[r²SCAN on r²SCAN+rVV10 geometries] M-phase (P21/c) Hf0.5Zr0.5O2 (100) film with 6 layers of metal ions and vacuum on both sides, hafnium planes alternating with zirconium planes, each surface carrying 1 NH in place of 1 O per 27 Å² cell (remark: not checked against measurements; sensitive to the arrangement of H): magnitude of the vacuum-level offset between the two faces = 0.02 eV
[harmonic transition-state theory on rev-vdW-DF2] surface decomposition of (CH3)3CNH* to (CH3)3CN* + H* on the Si termination of tetragonal-phase WSi2(112) (remark: this method missed its lab check on barriers): lg(k_fwd/s⁻¹) at 200 °C = -1.8, lg(k_fwd/s⁻¹) at 300 °C = 0.7, lg(k_fwd/s⁻¹) at 400 °C = 2.4, log10 of the backward rate constant in site⁻¹ s⁻¹ at 300 °C and unit coverages = -0.4
[HSE06-D3(BJ)//r²SCAN+rVV10] 2×1-reconstructed silicon (001) surface passivated with hydrogen, neutral Sn atom on Si's site, A_cell = 2.36 nm² (remark: its k-points omit Γ, so the gap may be too wide): calculated gap of the thin slab with its surface states (with Sn in the top atomic layer) = 1.78 eV, highest occupied level of the slab (with Sn in the top atomic layer, relative to vacuum) = -5.23 eV, lowest unoccupied level of the slab (with Sn in the top atomic layer, relative to vacuum) = -3.46 eV, calculated gap of the thin slab with its surface states (with Sn in the second atomic layer) = 1.78 eV, highest occupied level of the slab (with Sn in the second atomic layer, relative to vacuum) = -5.23 eV, lowest unoccupied level of the slab (with Sn in the second atomic layer, relative to vacuum) = -3.45 eV
[PBE0-D3(BJ)] gaseous TaCl4(OH): electric dipole moment = 1.50 D, HOMO level = -9.02 eV, calculated HOMO-LUMO energy gap = 5.56 eV, ZPVE = 48.9 kJ mol⁻¹, S°_298 = 411 J/(mol K), harmonic ν̃ of the most intense IR band = 602 1/cm
[transition-state theory on optB88-vdW//r²SCAN+rVV10] bare TiN(100) surface, reaction [C4H9S]* + ZrCl4 → Cl* + [C4H9S]ZrCl3 at a full inhibitor layer of butanethiol (bound by BuSH → C4H9S* + ½ H2; 5.6 per nm²), lateral cell area 1.78 nm², under 10 Pa of gas (remark: not checked against measurements; in the adsorbed product the ligand only bridges to the surface; other bonds change too; the reference layer relaxed to a lower form; with estimated vibrations): Arrhenius activation energy for desorption of the gaseous product at 250 °C = 1.04 eV, log10 of the first-order rate constant for desorption of the gaseous product in s⁻¹ at 250 °C = 9.8
[r²SCAN-D4/SMD//B3LYP-D4] the aqueous cleavage of the Ga-As bond of Ga(OH)2(H2O)-AsH2 (a cluster model of GaAs) by OH⁻, 6 further explicit waters, etchant at 1 mol/L, hydrolysis (remark: this method missed its lab check; includes the metal's uptake of water; the metal may hold too few waters): reactant-complex free energy at 25 °C, referenced to the free reactants = -60.2 kJ mol⁻¹, Gibbs energy of the intermediate relative to the separated reactants (with the bond broken and no new group other than water on the metal, 25 °C) = 12.1 kJ/mol, Gibbs energy ΔG of transition state 2 (transfer of hydrogen) relative to the infinitely separated reactants at 25 °C = 6.9 kJ mol⁻¹, relative Gibbs energy of the post-reaction complex (25 °C, separated reactants as zero) = -49.2 kJ mol⁻¹
[DD-PBE0 on HSE06 geometries] 4H-CSi (space group No. 186), oxygen replacing carbon next to phosphorus replacing silicon, 4H polytype, charge +2, spin 1/2, on the hexagonal site of C and the quasi-cubic site of Si, about Cs symmetry, nucleus: P with 3 C at 1.78 to 1.79 Å, part of the defect and with the most spin: net unpaired spin inside the atomic Voronoi polyhedron = 0.483 electrons
[GGA-PBEsol] Hf0.25Zr0.75O2:Sr (Pca2₁, 3.12% cation-site substitution, 1.56% of O sites vacant for charge balance), zero external stress, one Zr24Hf7SrO63 SQS supercell, one domain, index 1 for the long axis and 3 for the polar axis, pointing along P relative to fluorite (remark: not checked against measurements): piezoelectric modulus d33 = -2.4 pm/V, piezoelectric modulus d31 = -1.8 pm/V, piezoelectric modulus d32 = -3.4 pm/V, piezoelectric modulus d15 = -3.0 pm/V, piezoelectric modulus d24 = 8.4 pm/V, substrate-clamped piezoelectric response d33,f along c = -4.13 pm/V
[HSE06 hybrid DFT] NbRh (space group P4/mmm), r2SCAN structure (remark: the lattice has imaginary phonons at 295 K in one or more functionals): specific Sharvin conductance, (001) plane = 1.16 ×10¹⁵ S/m², specific Sharvin conductance, (100) plane = 1.17 ×10¹⁵ S/m², specific Sharvin conductance, (110) plane = 1.26 ×10¹⁵ S/m², specific Sharvin conductance, (101) plane = 1.30 ×10¹⁵ S/m², specific Sharvin conductance, (111) plane = 1.32 ×10¹⁵ S/m²
[r2SCAN meta-GGA] Al2Cu (space group No. 140), freestanding 1.1 nm thick membrane with (100) surface orientation, made, 11 atomic layers, symmetric Al termination, as-cut d12 = 1.09 Å to the subsurface Al layer: Fermi-level DOS per atom = 0.310 states/(eV atom)
[PBE0-D3(BJ)//ωB97X-D3(BJ)] gas-phase dissociative ionization e⁻ + SnCl3(NHMe) → SnCl3⁺ + NHMe + 2 e⁻ (remark: not checked against measurements): Eth (thermochemical, 0 K) = 11.27 eV
[B2GP-PLYP-D3(BJ)//ωB97X-D3(BJ)] gaseous WF3(NH2), name: amidotrifluorotungsten: singlet–triplet electronic energy gap (ET − ES) = 0.32 eV
[GGA-PBEsol] wurtzite Ga0.75Sc0.25N doped with 8.33% Lu on the cation sites, zero external stress, single Ga32Sc12Lu4N48 SQS cell, concerted ferroelectric switching via layered hexagonal geometry (remark: the same calculation in r2SCAN+rVV10 missed its lab check; real films switch at far lower fields): intrinsic switching field from the maximum slope of the energy path, forward = 18.8 MV/cm, theoretical intrinsic coercivity from the steepest slope of the polarization-reversal path, backward = 18.3 MV/cm
[optB88-vdW//rev-vdW-DF2] N2_ad → 2 N_ad on Ru(0001) with a preadsorbed O layer of 11.8 atoms nm⁻², slab cell with a surface area of 1.02 nm² (remark: the same calculation in rev-vdW-DF2 missed its lab check on clean surfaces' barriers): energy barrier for the surface reaction from the adsorbed initial state = 3.22 eV, Ea of the reverse step, with the products adsorbed apart as the reference = 2.39 eV, transition-state energy referenced to the vapor-phase reactant = 2.94 eV, difference in gas-referenced transition-state energy between the covered and clean surfaces (covered − clean) = 2.12 eV
[PBE0-D3(BJ)//ωB97X-D3(BJ)] gas-phase ion-pair formation e⁻ + RhCp(CO)(PMe3) → Rh(CO)(PMe3)⁺ + Cp⁻ + e⁻ (remark: not checked against measurements): Eth (thermochemical, 0 K) = 7.99 eV
[r2SCAN meta-GGA] MoSi2 (space group No. 139), freestanding 1.13 nm thick membrane with (110) surface orientation, made, 5 atomic layers thick, top surface covered by an ordered nitrogen overlayer at 5.6 atoms nm⁻²: relaxed interlayer distance between layers 1 and 2 from the top = 2.219 Å, relaxed interlayer distance between layers 2 and 3 from the top = 2.272 Å, relaxed interlayer distance between layers 3 and 4 from the top = 2.271 Å